First-principles data

DFT-PBE run on Li4BaPrCr8 [Ima2] finished: formation energy = 0.74 eV/atom
DFT-PBEsol run on ScGaO3 [R32] finished: formation energy = -2.74 eV/atom
DFT-PBEsol run on Zn3Sb2O8 [#15] (remark: doubtful: it includes the strain energy of another functional's geometry) finished: formation energy = -1.29 eV/atom
PBEsol+D3(BJ) run on ordered In0.5Ga0.5Se [#160] (remark: doubtful: it includes the strain energy of another functional's geometry) finished: formation energy = -0.43 eV/atom